Calculations on initially clean m-HfO<sub>2</sub>(-111) with an adsorbed HBr density of 10.7 × 10¹⁴ cm⁻² (1.31 nm² cell) with r2SCAN+rVV10 (remark: a rebuilt layer, which a real surface needn't reach; from a provisional projection) yield a ⟨ICOHP⟩ of intact O–Hf back bonds, before modification, surface O sites taking up 1 added H of -4.36 eV and an average O-Hf back-bond ICOHP after surface modification (unbroken bonds, surface O with 1 added H) of -3.32 eV.